DFT results

Crystal; Case; Theory; Remark; Result
the aqueous cleavage of the Ga-N bond of Ga(NH2)2(NH3)-NHGa(NH2)2(NH3) (a cluster model of GaN) by HF2⁻; 3 further explicit waters, etchant at 1 mol/L, a path on which the metal first binds the new group; r2SCAN-D4/SMD//B3LYP-D4; "this method missed its lab check; the change with temperature is unreliable; the metal has fewer neighbors than in many solids, so may react far more easily than its film; the metal may hold too few waters; ωB97M-V's barriers on metals are below measured ones; forms with a further bridge, which can be much lower, were left out"; base-10 logarithm of the per-bond Eyring rate in s⁻¹ at 80 °C and an etchant concentration of 1 mol L⁻¹ 5.0
Ge–H hydrolysis of GeH3-H (aqueous, NH3-assisted); 3 extra explicit H2O, [etchant] = 1 M, direct route, no adduct; PBE0-D3(BJ)/SMD//B3LYP-D4; "this method missed its lab check; the change with temperature is unreliable; ωB97M-V's barriers for Ge and SiGe are far above those from measured etch rates"; base-10 logarithm of the per-bond Eyring rate in s⁻¹ at 80 °C and an etchant concentration of 1 mol L⁻¹ -8.6
the aqueous oxidation of the Ge-Si bond of GeH2(SiH3)-SiH3 (a cluster model of SiGe) by H2O2; 2 further explicit waters, etchant at 1 mol/L, multistep oxidation; ωB97M-V/C-PCM//B3LYP-D4; "this method missed its lab check; the change with temperature is unreliable; ωB97M-V's barriers for Ge and SiGe are far above those from measured etch rates"; base-10 logarithm of the per-bond Eyring rate in s⁻¹ at 80 °C and an etchant concentration of 1 mol L⁻¹ -10.5
aqueous reaction of HCl with MoO2(OH)-NHMoO2OH (a model cluster for the oxidised surface of molybdenum nitride) that breaks the Mo–N bond; route starting with metal binding of the new group, in 1 M pre-associated etchant with 3 extra explicit solvent waters; PBE0-D3(BJ)/SMD//B3LYP-D4; "this method missed its lab check; the change with temperature is unreliable; the metal has fewer neighbors than in many solids, so may react far more easily than its film; the metal may hold too few waters; ωB97M-V's barriers on metals are below measured ones; forms with a further bridge, which can be much lower, were left out"; base-10 logarithm of the per-bond Eyring rate in s⁻¹ at 80 °C and a pre-associated etchant concentration of 1 mol L⁻¹ 10.2
Ge–O bond cleavage by aqueous F⁻ in Ge(OH)3-OSiH3 (a cluster model of SiGe oxide); extra explicit waters: 2, etchant: 1 M, mechanism: associative; ωB97M-V/C-PCM//B3LYP-D4; "this method missed its lab check; the change with temperature is unreliable"; base-10 logarithm of the per-bond Eyring rate in s⁻¹ at 80 °C and an etchant concentration of 1 mol L⁻¹ 4.8
the aqueous cleavage of the Ge-O bond of GeH(GeH3)2-OH (a cluster model of germanium) by water; 3 further explicit waters, in pure water, associative path; ωB97M-V/C-PCM//B3LYP-D4; "this method missed its lab check; the change with temperature is unreliable"; "log10(k_Eyring/s⁻¹) per bond at 80 °C in pure water -4.5; log10(k_Eyring/s⁻¹) per bond at 160 °C in pure water -2.8"
the aqueous cleavage of the Hf-O bond of Hf(OH)3-OAl(OH)2(H2O) (a cluster model of doped or mixed HfO2) by HCl; 3 further explicit waters, etchant at 1 mol/L, its parts already together, direct path with no adduct; ωB97M-V/C-PCM//B3LYP-D4; "this method missed its lab check; the change with temperature is unreliable; the metal has fewer neighbors than in many solids, so may react far more easily than its film; the metal may hold too few waters; ωB97M-V's barriers on metals are below measured ones; forms with a further bridge, which can be much lower, were left out"; base-10 logarithm of the per-bond Eyring rate in s⁻¹ at 80 °C and a pre-associated etchant concentration of 1 mol L⁻¹ 5.6
Ta–O bond cleavage in TaO(OH)2-OTaO(OH)2 (a cluster model of Ta2O5) by F⁻ in aqueous solution; microsolvated by 6 extra waters, 1 mol/L etchant, metal binds the entering ligand first; r2SCAN-D4/SMD//B3LYP-D4; "this method missed its lab check; the change with temperature is unreliable; the metal has fewer neighbors than in many solids, so may react far more easily than its film; the metal may hold too few waters; ωB97M-V's barriers on metals are below measured ones; forms with a further bridge, which can be much lower, were left out"; base-10 logarithm of the per-bond Eyring rate in s⁻¹ at 80 °C and an etchant concentration of 1 mol L⁻¹ 5.3
wet-chemical oxidation of the Ge-Ge bond in the germanium model cluster GeH2(OH)-GeH3 by aqueous H2O2 containing HF; stepwise oxidation by 1 molar preassociated etchant with 3 added explicit waters; PBE0-D3(BJ)/SMD//B3LYP-D4; "this method missed its lab check; the change with temperature is unreliable; ωB97M-V's barriers for Ge and SiGe are far above those from measured etch rates"; base-10 logarithm of the per-bond Eyring rate in s⁻¹ at 80 °C and a pre-associated etchant concentration of 1 mol L⁻¹ -4.6
H2F3⁻-mediated Si–O bond scission in the SiO2 model cluster Si(OSiH3)(OH)F-OSiH3 in water; extra explicit waters: 3, etchant: 1 M, mechanism: associative; LC-ωPBE-D3(BJ)/SMD//B3LYP-D4; "this method missed its lab check; the change with temperature is unreliable"; base-10 logarithm of the per-bond Eyring rate in s⁻¹ at 80 °C and an etchant concentration of 1 mol L⁻¹ 4.1